Calculated properties

Within LDA, Li3CrH6 (C2/m, No. 12) is found to have a total magnetic moment per atom of 0.30 Bohr magnetons per atom.

Within r2SCAN, CoGaAl2 (Cmcm) is found to have a lattice parameter along the a axis of 3.028 Å, a b-axis length of 9.174 Å, a lattice parameter c of 7.949 Å, a volumetric mass density of 5.493 g/cm3 and an avg. NN distance rNN of 2.437 Å.

LiGaCl4 (I-4) was studied in DD-RSH-CAM, where its computed lowest direct bandgap equals 9.018 eV.

Within PBEsol, NKN (KNaNb2O6) (Cm, No. 8) is found to have a me* of 0.46 m₀.

Cu8Ga (I4/mmm, No. 139) (under uniaxial strain of +2% in the [001] direction) was studied in OFR2, where its near-Fermi-level density of states (DOS, window half-width ≈ 0.2 eV) equals 0.321 states/eV per atom.

Within PBEsol, NpOSe (P4/nmm, No. 129) (under uniaxial strain of +2.4% in the [100] direction) is found to have a maximum local spin moment of 3.190 μB, a strain energy per atom of 4.382 meV atom⁻¹ and a σ (uniaxial, tension positive) of 3.671 GPa.

Within evGW0@PBEsol, Cs2PdHgBr6 (I4/mmm, No. 139) (under uniaxial strain of -3% in the [100] direction) is found to have a computed lowest direct bandgap of 2.540 eV.

Within PBEsol, Pt4Au2InGa (P4/mmm) is found to have a ΔEf of -0.29 eV per atom.

Within PBEsol, Hg2Tl4SeTe (P2/m) (remark: without LO-TO splitting) is found to have a highest phonon wavenumber at q = 0 (without LO–TO splitting) of 102 1/cm.

Ta4Mo2C3 (P3m1, No. 156) was studied in PBEsol, where its volume equals 13.1 A^3/atom.

Within r2SCAN, NaLa2TaO6 (P21/c) (-1.5% biaxial strain in the (001) plane) is found to have a volume of 13.7 A^3/atom.

Mg2Ni2Si3 (C2/m) (+2% uniaxial strain along [100]) was studied in rSCAN, where its near-Fermi-level density of states (DOS, window half-width ≈ 0.2 eV) equals 0.283 states/eV per atom.